DFT results

* ordered GeS0.375Se0.625 (C2/m, No. 12): PET-OMat-S (machine-learned potential) bulk modulus 57 GPa
* Ag3V (Pm-3m, No. 221), -1% [111] uniaxial strain: PBE lattice constant a 4.129 Å, density 8.837 g/cm³, mean distance to the nearest neighbour 2.907 Å, shortest distance from Ag to its first shell of neighbours 2.907 Å, longest distance from Ag to its first shell of neighbours 2.932 Å, mean transverse strain 0.300 %
* KNbO3 (Pm-3m, No. 221), (001) in-plane biaxial strain of +2.25%, no out-of-plane cell relaxation: HSE06@PBE (remark: doubtful: a single step from semilocal orbitals may not be sound here) computed smallest direct gap 3.938 eV
* AgBrClNa (R3m, No. 160): PBE+D3 volume 23.8 Å³/atom